First-principles data

When PbLaLiSeTe₂ (#63) is calculated with PBEsol, the mean electronic relative permittivity is 11.79 and the long-wavelength refractive index (mean over directions) is 3.434.
When AgAlGeSeS3 (P1) is calculated with r2SCAN+D3(BJ), the mean electronic relative permittivity is 5.947 and the long-wavelength refractive index (mean over directions) is 2.439.
We ran PBEsol on HgBiSbF8 (Cm) and found that its mean electronic relative permittivity is 3.298 and its long-wavelength refractive index (mean over directions) is 1.816.
When Cd₅S₃Te₂ (#5) is calculated with PBEsol (remark: doubtful), the mean electronic relative permittivity is 7.691 and the long-wavelength refractive index (mean over directions) is 2.773.
We ran N12 on SrMoO₄ (#166) (on the lattice of SrUO4) (remark: doubtful) and found that its mean electronic relative permittivity is 14.59 and its long-wavelength refractive index (mean over directions) is 3.820. When unstrained SrMoO4 (I41/a) is measured, the refractive index is 1.91 (at 589 nm).
We ran AK13 on NaAlO₂ (#122) (on the lattice of NaGaO2) and found that its mean electronic relative permittivity is 2.264, its long-wavelength refractive index (mean over directions) is 1.505 and its birefringence (extraordinary less ordinary index) is 0.008. Experimentally, unstrained NaAlO2 (Pna21) has a refractive index of 1.566 (at 589 nm).
We ran PBEsol on MgLaCuP₂ (#156) (remark: doubtful) and found that its mean electronic relative permittivity is 14.42 and its long-wavelength refractive index (mean over directions) is 3.798.
We ran PBEsol+U on chalcopyrite CuGaTe₂ (#122) (remark: doubtful) and found that its mean electronic relative permittivity is 11.97 and its long-wavelength refractive index (mean over directions) is 3.460. Measurements on it find an electronic permittivity of 8 (298 K, from refractive index squared) and a refractive index of 2.83 (at 2480 nm).
We ran PBEsol on Rb₂OsO₂F₄ (#12) (+2.25% shear strain between [010] and [100]) (remark: doubtful) and found that its mean electronic relative permittivity is 2.675 and its long-wavelength refractive index (mean over directions) is 1.636.
We ran r2SCAN on Y2ScInN4 (Cmmm) (+2.4% biaxial strain in the (001) plane, other dimensions held) (remark: doubtful) and found that its mean electronic relative permittivity is 8.791 and its long-wavelength refractive index (mean over directions) is 2.965.
When Li₂BeS₂ (#72) is calculated with r2SCAN+D3(BJ), the mean electronic relative permittivity is 4.330 and the long-wavelength refractive index (mean over directions) is 2.081.
We ran N12 on Be₂Si₂P₃As (#5) (remark: doubtful) and found that its mean electronic relative permittivity is 9.293 and its long-wavelength refractive index (mean over directions) is 3.049.
When PbCd₅S₆ (#146) is calculated with r2SCAN, the mean electronic relative permittivity is 5.661 and the long-wavelength refractive index (mean over directions) is 2.379.
When CaHfO₃ (#148) is calculated with LDA, the mean electronic relative permittivity is 3.985, the long-wavelength refractive index (mean over directions) is 1.996 and the birefringence (extraordinary less ordinary index) is -0.114.
When Ag2GeO3 (Cc) is calculated with PBEsol (remark: doubtful), the mean electronic relative permittivity is 5.547 and the long-wavelength refractive index (mean over directions) is 2.355.
We ran r2SCAN on Cs₂SnS₂O₈ (#166) and found that its mean electronic relative permittivity is 3.012, its long-wavelength refractive index (mean over directions) is 1.735 and its birefringence (extraordinary less ordinary index) is -0.093.
When RbKAuAs (#38) is calculated with PBEsol (remark: doubtful), the mean electronic relative permittivity is 7.291 and the long-wavelength refractive index (mean over directions) is 2.700.
We ran PBEsol on LiNbRhGa (#216) (remark: doubtful) and found that its mean electronic relative permittivity is 25.99 and its long-wavelength refractive index (mean over directions) is 5.098.
We ran PBEsol on CsGeAs (P3m1) (remark: doubtful) and found that its mean electronic relative permittivity is 16.13 and its long-wavelength refractive index (mean over directions) is 4.016.
When K₃Li₃P₂ (#166) is calculated with GAM (remark: doubtful), the mean electronic relative permittivity is 5.732 and the long-wavelength refractive index (mean over directions) is 2.394.
When Mg4SiGeO8 (F-43m) is calculated with r2SCAN+D3(BJ), the mean electronic relative permittivity is 3.028, the long-wavelength refractive index (mean over directions) is 1.740 and the birefringence (extraordinary less ordinary index) is 0.000.
We ran r2SCAN+D3(BJ)-ATM on RbCdLaF₆ (#149) and found that its mean electronic relative permittivity is 2.019, its long-wavelength refractive index (mean over directions) is 1.421 and its birefringence (extraordinary less ordinary index) is -0.073.
When RbNaZnS₂ (#15) is calculated with r2SCAN+D3(BJ)-ATM, the mean electronic relative permittivity is 3.717 and the long-wavelength refractive index (mean over directions) is 1.928.
We ran r2SCAN+D3(BJ)-ATM on Mg₂LaTaO₆ (#14) and found that its mean electronic relative permittivity is 4.124 and its long-wavelength refractive index (mean over directions) is 2.031.